Computed values

- N-(trimethylsilyl)dimethylamine on clean W(110), coverage 0.88 per nm², intact: r2SCAN+rVV10 deformation energy of the substrate 0.14 eV, deformation energy of the adsorbate 0.37 eV, interaction energy of adsorbate and substrate frozen in their adsorbed geometries -1.89 eV, non-local van der Waals contribution to the adsorption energy -0.75 eV
- amorphous In-Ga-Zn oxide (In:Ga:Zn = 1:1:2), Ga atom (bonded to 4 O; 3.56 Å from the defect) at an O vacancy holding two H (charge +2; as one H on metal and a hydroxyl; the missing O was bonded to 1 In, 1 Ga and 2 Zn; nearest metals In at 2.0 Å, Zn at 2.2 Å, Zn at 2.4 Å, Ga at 2.6 Å and Zn at 3.5 Å): HSE06 on r2SCAN geometries (remark: such values missed their lab check; a learned potential made the glass; includes a lasting rearrangement of the glass) nuclear quadrupole coupling constant C_Q of ⁷¹Ga 26.8 MHz
- CH₂C(a) → CHC(a) + H(a) on the Ir(111) surface with a preadsorbed oxygen density of 7.8 atoms/nm², 1.03 nm² cell: rev-vdW-DF2 (remark: not checked against measurements) reaction energy at infinite separation of the adsorbed species 1.27 eV
- near-interface oxygen vacancy in a-ZrO₂/a-Al₂O₃, 5.7 Å into the amorphous ZrO2 from interface 1, at a site bonded to 3 Zr: HISS (remark: one site in one model; the glass itself may hold the carrier; the same calculation in HSE06 missed its lab check) trap energy ET − EV for the +1/0 transition, with respect to the a-ZrO₂ valence band 5.15 eV